monoclinic V6C5 (C2/m) was studied in r²SCAN, where its current spin polarization P (majority minus minority) equals 0.0 %, its smallest principal plasma frequency equals 2.91 eV, its largest principal value of the plasma frequency tensor equals 3.50 eV, its resistivity–mean free path product equals 13.5 10⁻¹⁶ Ω m², its ρ × λ (best axis) equals 11.1 10⁻¹⁶ Ω m² and its highest ρλ among the transport axes equals 15.6 10⁻¹⁶ Ω m².
orthorhombic Ta4BC3 (Cmcm) was studied in PBEsol, where its current spin polarization P (majority minus minority) equals 0.0 % and its difference between the maximum and minimum plasma frequencies equals 3.55 eV.
hexagonal La3ScSb3Te2 (P63/mcm) was studied in r²SCAN+rVV10, where its current spin polarization P (majority minus minority) equals 0.0 %, its Fermi velocity (RMS average) equals 6.10 10⁵ m/s, its smallest principal plasma frequency equals 1.29 eV, its resistivity–mean free path product equals 43.6 10⁻¹⁶ Ω m², its ρ × λ (best axis) equals 18.3 10⁻¹⁶ Ω m² and its highest ρλ among the transport axes equals 140.6 10⁻¹⁶ Ω m².
Within r²SCAN, Ni2PdBe2 (I4/mmm) is found to have a current spin polarization P (majority minus minority) of 0.0 %, a smallest principal plasma frequency of 5.15 eV, a largest principal value of the plasma frequency tensor of 5.97 eV, a resistivity–mean free path product of 8.4 10⁻¹⁶ Ω m², a ρ × λ (best axis) of 8.0 10⁻¹⁶ Ω m² and a highest ρλ among the transport axes of 9.3 10⁻¹⁶ Ω m².
Within r²SCAN, tetragonal Mn2FeNi (P4mm) is found to have a current spin polarization P (majority minus minority) of 0.0 %, a smallest principal plasma frequency of 1.36 eV, a largest principal value of the plasma frequency tensor of 3.63 eV, a resistivity–mean free path product of 21.8 10⁻¹⁶ Ω m², a ρ × λ (best axis) of 16.7 10⁻¹⁶ Ω m² and a highest ρλ among the transport axes of 55.1 10⁻¹⁶ Ω m².
trigonal KCu2S2 (P-3m1) was studied in r²SCAN, where its current spin polarization P (majority minus minority) equals 0.0 %.
orthorhombic Ba2IrB (Cmce) was studied in r²SCAN, where its current spin polarization P (majority minus minority) equals 0.0 %, its smallest principal plasma frequency equals 1.25 eV, its largest principal value of the plasma frequency tensor equals 2.32 eV, its resistivity–mean free path product equals 37.2 10⁻¹⁶ Ω m², its ρ × λ (best axis) equals 29.1 10⁻¹⁶ Ω m² and its highest ρλ among the transport axes equals 63.7 10⁻¹⁶ Ω m².
Within r²SCAN+rVV10, NdRu2Ir2B4 (P-4) is found to have a current spin polarization P (majority minus minority) of 0.0 %, a Fermi velocity (RMS average) of 2.89 10⁵ m/s, a smallest principal plasma frequency of 1.28 eV, a resistivity–mean free path product of 24.2 10⁻¹⁶ Ω m², a ρ × λ (best axis) of 10.2 10⁻¹⁶ Ω m² and a highest ρλ among the transport axes of 77.0 10⁻¹⁶ Ω m².
trigonal Zr4P3Te2 (P-3m1) was studied in r²SCAN+rVV10, where its current spin polarization P (majority minus minority) equals 0.0 %, its Fermi velocity (RMS average) equals 5.09 10⁵ m/s, its smallest principal plasma frequency equals 1.39 eV, its resistivity–mean free path product equals 21.8 10⁻¹⁶ Ω m², its ρ × λ (best axis) equals 15.6 10⁻¹⁶ Ω m² and its highest ρλ among the transport axes equals 109.1 10⁻¹⁶ Ω m².
Within PBEsol, rhombohedral Rh3PbBiS2 (R-3m) is found to have a current spin polarization P (majority minus minority) of 0.0 % and a plasma frequency anisotropy ωp,mid/ωp,min of 1.1.
orthorhombic LaNiSn (Pnma) was studied in r²SCAN, where its current spin polarization P (majority minus minority) equals 0.0 %, its smallest principal plasma frequency equals 2.18 eV, its largest principal value of the plasma frequency tensor equals 2.85 eV, its resistivity–mean free path product equals 23.0 10⁻¹⁶ Ω m², its ρ × λ (best axis) equals 18.8 10⁻¹⁶ Ω m² and its highest ρλ among the transport axes equals 31.7 10⁻¹⁶ Ω m².
monoclinic LiZr3SbTe3 (P21/m) was studied in r²SCAN+rVV10, where its current spin polarization P (majority minus minority) equals 0.0 %, its Fermi velocity (RMS average) equals 2.73 10⁵ m/s, its smallest principal plasma frequency equals 1.22 eV, its resistivity–mean free path product equals 84.7 10⁻¹⁶ Ω m², its ρ × λ (best axis) equals 75.2 10⁻¹⁶ Ω m² and its highest ρλ among the transport axes equals 90.9 10⁻¹⁶ Ω m².
trigonal ScZn9Sb2 (P321) was studied in r²SCAN+rVV10, where its current spin polarization P (majority minus minority) equals 0.0 %, its Fermi velocity (RMS average) equals 7.84 10⁵ m/s, its smallest principal plasma frequency equals 4.86 eV, its resistivity–mean free path product equals 16.7 10⁻¹⁶ Ω m², its ρ × λ (best axis) equals 16.4 10⁻¹⁶ Ω m² and its highest ρλ among the transport axes equals 17.2 10⁻¹⁶ Ω m².
rhombohedral trinickel phosphide (R3) was studied in r²SCAN, where its current spin polarization P (majority minus minority) equals 0.0 %, its smallest principal plasma frequency equals 2.42 eV, its largest principal value of the plasma frequency tensor equals 2.50 eV, its resistivity–mean free path product equals 18.1 10⁻¹⁶ Ω m², its ρ × λ (best axis) equals 16.8 10⁻¹⁶ Ω m² and its highest ρλ among the transport axes equals 18.8 10⁻¹⁶ Ω m².
Within r²SCAN, tetragonal ditantalum boride (I4/mcm) is found to have a current spin polarization P (majority minus minority) of 0.0 %, a smallest principal plasma frequency of 3.68 eV, a largest principal value of the plasma frequency tensor of 6.03 eV, a resistivity–mean free path product of 12.4 10⁻¹⁶ Ω m², a ρ × λ (best axis) of 7.6 10⁻¹⁶ Ω m² and a highest ρλ among the transport axes of 18.3 10⁻¹⁶ Ω m².
Within r²SCAN+rVV10, tetragonal Ca3Pd2H7 (I4/mmm) is found to have a current spin polarization P (majority minus minority) of 0.0 %, a Fermi velocity (RMS average) of 8.52 10⁵ m/s, a smallest principal plasma frequency of 0.14 eV, a resistivity–mean free path product of 28.8 10⁻¹⁶ Ω m², a ρ × λ (best axis) of 19.2 10⁻¹⁶ Ω m² and a largest principal value of the plasma frequency tensor of 4.89 eV.